Q: What does r²SCAN+rVV10 give for ScInSb2 in P3m1?
A: The enthalpy of formation is -0.60 eV/atom.

Task: estimate the r²SCAN+rVV10 result for BeZnSe₂ in P4₁2₁2.
Answer: enthalpy of formation -0.81 eV/atom

Q: What does r²SCAN+U+rVV10 give for FeTl₃I₅ in Ibam?
A: The theoretical density is 6.51 g/cm3 and the energy above the convex hull of competing phases is 20 meV/atom.

Task: estimate the r2SCAN result for CoCaSrN₂ in C2/m.
Answer: mean atomic volume 17.1 Å^3/atom

Q: What does r²SCAN+rVV10 give for GaTiSbO6 in Fdd2?
A: The theoretical density is 5.25 g/cm3, the energy above the convex hull of competing phases is 67 meV/atom and the cohesive energy (E_coh) is 5.40 eV/atom.

Q: What does r2SCAN give for RuCoAs₄ in P2/m?
A: The shear elastic modulus is 111 GPa and the Young's modulus is 267 GPa.

Q: What does r2SCAN give for Ta4H3 in I-43d?
A: The mean atomic volume is 11.3 Å^3/atom.

Task: estimate the r2SCAN result for Sr5O4 in P-3m1.
Answer: net magnetic moment μ 0.00 μ_B/atom